DFT results

| crystal | symmetry | system | method | cell volume per atom [A^3/atom] |
|---|---|---|---|---|
| CuSn₂Bi₃ | P3̄m1 | - | r²SCAN+rVV10 | 32 |
| Ni₅PdO₈ | Pmmm | - | r2SCAN meta-GGA | 10 |
| Bi2Fe2O5 | P3 | - | r²SCAN+U+rVV10 | 14 |
| Li₂AcV₂O₆ | P4/mmm | - | r2SCAN meta-GGA | 11 |
| TiRu₂O₆ | C2/m | non-spin-polarized | r2SCAN meta-GGA | 10 |
| Ni₅Si | Cmmm | - | r2SCAN meta-GGA | 10 |
| MoAu₅P₄ | P1̄ | - | r²SCAN+rVV10 | 17 |
| AuGeN | Pca2₁ | - | r2SCAN meta-GGA | 16 |